Q: What does DFT-LDA give for NbMoSe4 in Cm (remark: doubtful: it includes the strain energy of another functional's geometry)?
A: The heat of formation is -0.79 eV atom⁻¹.

Q: What does GGA-PBE give for lead on the indium site (PbIn) in wurtzite indium(III) phosphide in P63mc (on 1 of 18 sublattice sites) (remark: doubtful)?
A: The net μ_spin per cell is 0.249 Bohr magnetons and the largest atomic spin magnetic moment is 0.025 Bohr magnetons.

Q: What does GGA-PBEsol give for a thin film exposing the (001) face of chromium monoboride (CrB) (thickness of about 9 Å, with substitution of the outermost Cr by Nb)?
A: The mean NN distance is 1.953 angstrom, the out-of-plane distance between the outermost atoms is 7.687 angstrom and the shortest interatomic distance between a substituted site and the remainder of the film is 2.221 angstrom.

Q: What does r²SCAN give for TaMoS4 in P-6m2?
A: The DOS within ~0.4 eV of EF is 0.320 states/eV per atom.

Q: What does GGA-PBE give for HfPtSi2(100) surface in Pmn21 (film 4.1 angstroms in thickness)?
A: The DOS within ~0.2 eV of EF is 0.431 states/eV per atom.

Task: estimate the SCAN result for a thin film exposing the (010) face of titanium monosilicide (TiSi) (around 12 Å in thickness).
Answer: DOS within ~0.2 eV of EF 0.617 states/eV per atom

Task: estimate the r²SCAN result for Zr10AlGaSn6 in P-31m.
Answer: volume per atom 21.5 Å³ per atom

Q: What does DFT-LDA give for a thin film exposing the (100) face of NiPt (t_film ≈ 9 Å, surface ∥ parent {111}_cubic, outermost Pt → Pd)?
A: The work function φ is 5.46 eV.

Q: What does DFT-LDA give for a two-dimensional (2D) nanosheet of ordered HfS1.5Se0.5 in Cm (2L) (remark: doubtful)?
A: The VBM depth below vacuum is 6.20 eV.

Q: What does GGA-PBEsol give for the (0001) surface of CaMg2Bi2 in P-3m1 (15.2 Å film)?
A: The mean NN distance is 2.944 angstrom, the distance between the top and bottom atomic planes of the slab is 12.74 angstrom and the shortest interatomic distance d_min is 2.810 angstrom.

Q: What does PBEsol+D3 give for silver on the cadmium site (AgCd) in ordered Cd0.5Zn0.5S in P3m1 (on 1 of 9 sublattice sites) (remark: doubtful)?
A: The net μ_spin per cell is 0.498 Bohr magnetons and the largest atomic spin magnetic moment is 0.087 Bohr magnetons.

Task: estimate the SevenNet-0 (machine-learned potential) result for L10 NiCu(110) surface (film 7.1 angstroms in thickness).
Answer: surface energy 1.70 J m⁻²